When CoSr4O5 (P21/m, no. 11) is calculated with r²SCAN+U, the density ρ is 5.04 g/cm³. We ran r2SCAN on ZnTe and found that its density ρ is 5.60 g/cm³, its E_hull (compound itself excluded from the hull) is -402 meV atom⁻¹ and its crystal binding energy relative to isolated atoms is 2.44 eV per atom. As measured, ZnTe (F-43m) has a density of 5.636 g/cm³ (cubic, single crystal, 298 K) and a cohesive energy of 2.28 eV per atom (printed per chemical bond, four bonds per atom pair). We ran r2SCAN on MgSmSb (Cmcm, no. 63) (treated as non-magnetic) and found that its density ρ is 5.94 g/cm³ and its DOS(E_F) is 0.399 per eV per atom. When AlBaBO4 (P21/c, no. 14) is calculated with r2SCAN, the density ρ is 4.51 g/cm³, the E_hull (compound itself excluded from the hull) is 32 meV atom⁻¹ and the crystal binding energy relative to isolated atoms is 6.39 eV per atom. We ran PBE on PbI2 (P1, no. 1) and found that its density ρ is 5.16 g/cm³ and its crystal binding energy relative to isolated atoms is 2.46 eV per atom. When PbI2 (P-3m1) is measured, the cohesive energy is 2.02 eV per atom (heats of formation). When PbI2 (hexagonal, layered, P-3m1) is measured, the density is 6.2 g/cm³. When Ra2ScPaO6 (Fm-3m) is calculated with PBE, the density ρ is 8.36 g/cm³ and the crystal binding energy relative to isolated atoms is 6.53 eV per atom. We ran r2SCAN on LiCoBO3 (P-1) and found that its density ρ is 3.57 g/cm³, its E_hull (compound itself excluded from the hull) is 47 meV atom⁻¹ and its crystal binding energy relative to isolated atoms is 5.56 eV per atom. When RbAu2TaTe4 (P2) is calculated with r2SCAN, the density ρ is 6.55 g/cm³ and the crystal binding energy relative to isolated atoms is 3.59 eV per atom. We ran r2SCAN on Ruddlesden-Popper Sr3Fe2O6 (I4/mmm) and found that its density ρ is 5.18 g/cm³, its E_hull (compound itself excluded from the hull) is -25 meV atom⁻¹ and its crystal binding energy relative to isolated atoms is 5.41 eV per atom. When BiRaO3 (Imma, no. 74) is calculated with r2SCAN, the density ρ is 9.38 g/cm³, the crystal binding energy relative to isolated atoms is 4.39 eV per atom and the DOS(E_F) is 0.174 per eV per atom. When Ti2C3 (I-43d, no. 220) is calculated with PBE, the density ρ is 4.61 g/cm³, the E_hull (compound itself excluded from the hull) is 531 meV atom⁻¹, the crystal binding energy relative to isolated atoms is 6.96 eV per atom and the DOS(E_F) is 0.52 per eV per atom. When Sc6TeO12 (R-3, no. 148) is calculated with r2SCAN, the density ρ is 4.53 g/cm³, the E_hull (compound itself excluded from the hull) is -23 meV atom⁻¹ and the crystal binding energy relative to isolated atoms is 6.52 eV per atom. When BiRaCs (P4/nmm, no. 129) is calculated with PBE, the density ρ is 5.29 g/cm³ and the crystal binding energy relative to isolated atoms is 2.14 eV per atom. When FeBF5 (P4/n, no. 85) is calculated with r²SCAN+U, the density ρ is 3.32 g/cm³ and the E_hull (compound itself excluded from the hull) is -46 meV atom⁻¹. We ran r2SCAN on MnLaSi (P4/nmm, no. 129) and found that its density ρ is 5.54 g/cm³, its crystal binding energy relative to isolated atoms is 4.55 eV per atom and its DOS(E_F) is 0.324 per eV per atom. We ran PBE on Hf3Te2 (I4/mmm, no. 139) and found that its density ρ is 10.03 g/cm³, its E_hull (compound itself excluded from the hull) is -25 meV atom⁻¹, its crystal binding energy relative to isolated atoms is 5.41 eV per atom and its DOS(E_F) is 0.45 per eV per atom. When AlFeCoO4 (Imma, no. 74) is calculated with PBE, the density ρ is 4.80 g/cm³, the E_hull (compound itself excluded from the hull) is 139 meV atom⁻¹, the crystal binding energy relative to isolated atoms is 5.34 eV per atom and the DOS(E_F) is 0.33 per eV per atom. We ran PBE on NiVZr (Cmcm, no. 63) and found that its density ρ is 7.23 g/cm³, its E_hull (compound itself excluded from the hull) is 90 meV atom⁻¹, its crystal binding energy relative to isolated atoms is 5.67 eV per atom and its DOS(E_F) is 1.63 per eV per atom. We ran r2SCAN on wolframite-type ReMnO4 (P2/c, no. 13) and found that its density ρ is 7.57 g/cm³, its E_hull (compound itself excluded from the hull) is 42 meV atom⁻¹, its crystal binding energy relative to isolated atoms is 5.52 eV per atom and its DOS(E_F) is 0.32 per eV per atom. When NiO2H (Cm, no. 8) is calculated with r²SCAN+rVV10, the density ρ is 4.74 g/cm³, the E_hull (compound itself excluded from the hull) is 38 meV atom⁻¹, the crystal binding energy relative to isolated atoms is 4.32 eV per atom and the DOS(E_F) is 0.07 per eV per atom. In experiments on NiO2H (β), the density is 4.6 g/cm³. When Y4Li2As2Te3 (Imm2, no. 44) is calculated with PBE, the density ρ is 5.34 g/cm³, the E_hull (compound itself excluded from the hull) is 77 meV atom⁻¹, the crystal binding energy relative to isolated atoms is 4.33 eV per atom and the DOS(E_F) is 0.26 per eV per atom. We ran r²SCAN+rVV10 on Si4BC4S (P3m1, no. 156) and found that its density ρ is 3.05 g/cm³, its E_hull (compound itself excluded from the hull) is 15 meV atom⁻¹ and its crystal binding energy relative to isolated atoms is 6.29 eV per atom. When ThNaKF6 (P-3, no. 147) is calculated with r2SCAN, the density ρ is 5.03 g/cm³ and the crystal binding energy relative to isolated atoms is 5.33 eV per atom. As measured, ThNaKF6 (P-3) has a density of 4.987 g/cm³ (X-ray density, X-ray diffraction). We ran r2SCAN on Mg2Cu2ZnSi (C2/m) and found that its density ρ is 5.12 g/cm³, its E_hull (compound itself excluded from the hull) is 45 meV atom⁻¹, its crystal binding energy relative to isolated atoms is 3.06 eV per atom and its DOS(E_F) is 0.22 per eV per atom.